Calculated properties

compound  space group  case  theory  remark  result
KNdS2  R-3m  Co atom occupying a Nd lattice site  r²SCAN+rVV10 with HSE06 band edges  4f levels left out  E(+4/+3) - E_VBM 0.47 eV; E_CBM - E(+4/+3) 2.66 eV; E(+3/+2) - E_VBM 0.55 eV; E_CBM - E(+3/+2) 2.57 eV; E(+2/+1) - E_VBM 0.62 eV; E_CBM - E(+2/+1) 2.51 eV
ordered zinc-blende In₀.₅Ga₀.₅As  -  interstitial carbon diffusion, 2+ charge state  CCSD(T) embedded in RPA+  The program warned of gap_may_close; The region's orbitals weren't clearly set apart from the rest in both structures, so the two regions may not be alike  diffusion barrier in the (0 0 1) plane 0.95 eV
BaMn₂Bi₂ (103)  I4/mmm  top layer Mn, then Bi, from the bulk band edges  hybrid DFT (HSE06)  -  electron affinity χ 3.21 eV
Hg₂CdZnS₄  I4̄2m  V(Cd)  hybrid DFT (HSE06)  -  E(+4/+2) - E_VBM 0.42 eV; E_CBM - E(+4/+2) 0.95 eV; E(+2/0) - E_VBM 0.76 eV; E_CBM - E(+2/0) 0.61 eV; E(0/-2) - E_VBM 0.81 eV; E_CBM - E(0/-2) 0.56 eV